First-principles data

[HSE06 with spin–orbit coupling] ZnxCd1−xSe (x = 0.375)–Zn0.5625Cd0.4375S0.8125Te0.1875 heterointerface, (001) orientation, at the in-plane lattice constant of InP: conduction band offset of Zn0.5625Cd0.4375S0.8125Te0.1875 with respect to Zn0.375Cd0.625Se = 0.293 eV, valence band offset of Zn0.375Cd0.625Se with respect to Zn0.5625Cd0.4375S0.8125Te0.1875 = -0.00917 eV, computed energy gap of Zn0.375Cd0.625Se = 1.62 eV, computed energy gap of Zn0.5625Cd0.4375S0.8125Te0.1875 = 1.90 eV
[r2SCAN+rVV10] hexagonal AlB2(10-11) grown on rhombohedral KLaO2(10-14) (remark: this method failed a lab check: work of separation): work of separation = 1.01 J m-2
[a dielectric-dependent hybrid with spin–orbit coupling] CaHfxSn1−xO3 (x = 0.25)–CaSnO3 heterointerface, (001) orientation, at the in-plane lattice constant of SrTiO3: valence band offset of CaHf0.25Sn0.75O3 with respect to CaSnO3 = 0.0986 eV, computed energy gap of CaHf0.25Sn0.75O3 = 5.87 eV, computed energy gap of CaSnO3 = 5.19 eV
[r2SCAN with HSE06 band edges] HfSi/GaAs(110) (remark: this method failed a lab check: a barrier's change between two contacts on one III–V crystal; this method failed a lab check: a barrier's change between two nitrides or other such compounds on Si or Ge): ΦBn = 0.359 eV, ΦBp = 0.866 eV
[r2SCAN+rVV10 with HSE06 band edges] trigonal Ta2C(10-10)/orthorhombic AlGaN2(010) [wurtzite (10-10)] interface (remark: this method failed a lab check: a barrier's change between two metals on one substrate): ΦBn = 1.82 eV, ΦBp = 2.57 eV
[r2SCAN+rVV10 with HSE06 band edges] CuPd(110) coating on BaO-terminated cubic perovskite-structured BaZrO3(001): ΦBn = 2.13 eV
[r2SCAN+rVV10] Ca2N–1L ZrSe2 interface: work of adhesion W_adh for rigid separation = 1.94 J m-2, vertical distance between the monolayer and the surface = 2.48 Å, work function Φ of the contact = 3.58 eV, vacuum level (VL) shift due to the added sheet = 1.36 eV
[r2SCAN+rVV10] P63/mmc Li3As(0001) on P63/mmc BN(0001): work of separation = 0.350 J m-2, shortest interatomic distance across the interface = 2.46 Å, interface dipole potential = 0.499 eV
[r2SCAN+rVV10] P-6m2 InSe(0001) on Fd-3m Si(111): shortest interatomic distance across the interface = 2.31 Å
[DFT-r2SCAN] Ag/Os: interface energy = 1.76 J m-2, work of separation W_sep = 2.37 J m-2
[r2SCAN+rVV10] Ni(111) coating on TaN-terminated TaN(11−21) (ε-TaN type): work of separation = 3.38 J m-2, min(W_sep, 2γ_metal) = 3.38 J m-2, wetting angle = 68.3 °, interface distance d_int = 1.93 Å
[r2SCAN+rVV10] monoclinic Cu6Sn5(110) grown on hexagonal WC(10-10): work of separation = 2.49 J m-2, shortest interatomic distance across the interface = 2.05 Å, work function difference (Cu6Sn5 minus WC) = -1.05 eV
[r2SCAN+rVV10 with HSE06 band edges] hexagonal Pt2B(0001)/orthorhombic BaSiN2(010) interface (remark: this method failed a lab check: a barrier's change between two metals on one substrate): ΦBn = 3.72 eV, ΦBp = 0.415 eV
[r2SCAN+rVV10 with HSE06 band edges] monoclinic Ga2Se3(010)/cubic Si(110) heterojunction: valence band offset of Ga2Se3 with respect to Si = -1.04 eV, conduction band offset of Ga2Se3 with respect to Si = -0.100 eV
[r2SCAN+rVV10] trigonal SrMg2Bi2(0001) grown on rhombohedral Bi2Se3(0001): work of separation = 0.455 J m-2, shortest interatomic distance across the interface = 2.81 Å, interface dipole potential = -0.710 eV
[r2SCAN+rVV10] 3C-Ag(100) grown on tetragonal BiOF(001): shortest interatomic distance across the interface = 2.42 Å, interface dipole potential = 0.462 eV